DFT results

Within rev-vdW-DF2, substitutional point defect Nb_N in an unsupported h-BN monolayer (remark: such values missed their lab check) is found to have a (2+/1+) CTL above the VBM of -1.94 eV and a defect level ε(+2/+1) with respect to the vacuum level of -7.92 eV.

Within hybrid DFT (HSE06), a pair made of B replacing Al and an Al vacancy defect in AlN (charge -1, spin 1, about C1 symmetry, nucleus: Al with 4 N at 1.87 to 1.95 Å, 1.95 Å from the atom with the most spin) is found to have a Voronoi spin population of the atom of 0.002 electrons, an atomic s spin population ρs (PAW sphere) of -0.003 electrons, an integrated p spin density inside the atomic PAW sphere of -0.005 electrons and a d-projected spin magnetization within the atom's PAW sphere of 0.004 electrons.

Within rev-vdW-DF2, the cyclo[C(CH₃)(SiH₃)CHCHCHCH]* → cyclo[C(CH₃)(SiH₂)CHCHCHCH]* + H* step on ZrSi₂(021) (Si termination, axes c < a < b) (remark: this method missed its lab check) is found to have an intrinsic activation energy of the surface step, from the adsorbed reactant of 0.22 eV and an apparent activation barrier, referenced to the gas-phase reactant of -1.11 eV.

The band of the symmetric Si-Cl stretch of Cl bonded to Si (mixed with the Ge-Si stretch of Si bonded to three Cl and Ge; the higher in wavenumber of 2 such; one mode per cell) at the reacting site after the step SiHCl3(g) → SiCl3* + H* (at the two atoms of one dimer (bare Si and bare Ge)) on (2×1) reconstruction of clean Si(001) (in-plane cell area of 2.4 nm²) was studied in r2SCAN+rVV10 (remark: not checked against measurements; the product may have lower forms), where its absolute IR intensity A per cell (E-field perpendicular to the surface) equals 28 km/mol.

[Ta(C₆H₁₀NO₄)(OH)₂(H₂O)](aq) (distorted pentagonal bipyramidal, singlet, ligand bound by 2 alcohol O, 1 amine N and 1 carboxyl O; ligand, in any protonation state: bicinate) was studied in ωB97M-V/SMD//B3LYP-D4 with no outer waters, where its intrinsic atomic orbital (IAO) charge of the Ta atom equals 1.92 e, its intrinsic atomic orbital charge on the bicinate ligand equals -1.25 e, its average IAO charge per hydroxide ligand equals -0.43 e, its q_IAO(H2O ligand) equals 0.19 e and its most positive IAO partial charge among the hydrogen atoms equals 0.439 e.

Within HISS, a pair made of P replacing Si and P replacing Si in alpha-quartz SiO₂ in P3₂21 (total spin moment of 0 μB in the +2 charge state and 1 μB in the +1 charge state) (remark: one charge is never the lowest (negative U); the pair isn't bound at some charges; one vibration describes it poorly; from an extrapolated curve; such barriers missed their lab check, and real ones can be far lower) is found to have a classical electron trapping barrier from configuration-coordinate potential energy curves, defect charge +2 before capture of 0.05 eV, a Marcus electron-capture barrier, q = +2 of 0.03 eV and a hole capture barrier from Marcus theory (initial charge state +1) of 0.13 eV.

The reaction Te-O + H2O → Te-OH + H-O of one molecule with one Te-O bond in vitreous TeO₂ (reactant geometry with the molecule by one typical bond, r(Te–O) = 2.02 Å, θ(Te–O–Te) = 119°, CN(attacked Te) = 4 O, CN(leaving O) = 2 Te) was studied in r2SCAN+rVV10 (remark: a learned potential made the glass), where its partial charge of the attacked tellurium from Bader analysis equals 2.39 e, its leaving O Bader charge equals -1.23 e, its QTAIM charge of the molecule's O atom equals -1.30 e and its Bader charge on the transferred H atom equals 0.63 e.

Within ωB97M-V//r2SCAN+rVV10, the reaction O-H* + Sn(NMe2)4 → O-Sn(NMe2)3* + HNMe2 (first ligand exchange) on hydroxylated m-HfO₂ ((-111)) with surface densities of 2.3 terminal OH, 2.3 bridging OH and 2.3 H₂O per nm² (A = 1.31 nm² per surface cell) (remark: r2SCAN+rVV10 missed its lab check on barriers; a barrierless path may exist; the path ends above the lowest product, and the step's own rise may be far lower) is found to have an overall reaction barrier, maximum energy rise from any state to a subsequent state, including product desorption of 1.12 eV.